Formula & System & Functional & Remark & Result \\
\hline
reduced-density amorphous InGaZnO₄ (ρ = 5.24 g cm⁻³) & O atom (neighbours Ga at 1.87 Å (which has 4 O), In at 2.04 Å (5 O), In at 2.11 Å (4 O); 2.51 Å from the defect) at an O vacancy holding one H (charge -1; as H on metal; the missing O was bonded to 1 Ga and 2 Zn; nearest metals Zn at 1.3 Å, Zn at 1.6 Å, Ga at 1.7 Å, In at 3.1 Å and Zn at 3.5 Å) & r2SCAN ΔSCF & not checked against measurements; a learned potential made the glass; metals trap two of the electrons, and in HSE06 such forms are almost never as stable as charge +1; without the cell's charged background, about 0.2 eV higher per unit of positive charge & ΔBE(O 1s) relative to the O mean in the defect-free film -0.53 eV \\
alpha-cristobalite SiO₂ (101) surface carrying 4.9 × 10¹⁴ single silanols/cm² & band of the scissor of CH2 bonded to two C (one mode per cell) at the reacting site after the step O-H* + Ru(EtCp)(dmpd) → O-Ru(EtCp)* + Hdmpd (dmpd = 2,4-dimethylpentadienyl), 1.6 nm² per periodic cell & r2SCAN+rVV10 & the product may have lower forms & relative weight of the specified vibration in the band 73 % \\
hydrogenated amorphous silicon carbonitride (a-SiCN:H, 39 at.% H, Si₃₆N₂₂C₂₈H₅₄ cell) & reaction Si-N + HBr → Si-Br + H-N of one molecule with one Si-N bond, at one 1.77 Å bond picked for a low transition state, with the attacked Si bonded to 1 H, 1 N and 2 C, and the leaving N to 1 H and 2 Si at angles of 114° and 121° to the bond & rev-vdW-DF2 on r2SCAN+rVV10 geometries & the same calculation in r2SCAN+rVV10 missed its lab check on reaction energies; the glass is a bond-switching model & product-state energy with the free molecule plus empty glass as the zero of energy (negative = more stable) -1.52 eV \\
Al(CH₃)₃ on Ru(101̄1) & - & detailed balance with unit sticking on rev-vdW-DF2 & this method missed its lab check on binding energies; some starts fell apart, so it may be short-lived & desorption rate constant at 200 °C, log10(k/s⁻¹) -5.9; desorption rate constant at 300 °C, log10(k/s⁻¹) -1.7; desorption rate constant at 400 °C, log10(k/s⁻¹) 1.2 \\